Computed values

Compound & Space group & System & Theory & Surface energy σ [J m⁻²] \\
\hline
Cs$_{2}$MoOBr$_{5}$ & I4mm & (100) surface, slab thickness = 11.2 Å & r2SCAN meta-GGA & 0.11 \\